DFT (r2SCAN) gives Ba2Pt6GeB in R-3m a states at Fermi level with spin-orbit coupling of 0.25 per eV per atom.